First-principles data

compound & space group & system & functional & remark & surface energy γ [J m⁻²] \\
\hline
hexagonal InAu2Sb(11-20) slab & No. 187 & film thickness 6.5 Å & DFT-HSE06 & doubtful: it includes the strain energy of another functional's geometry & 0.66 \\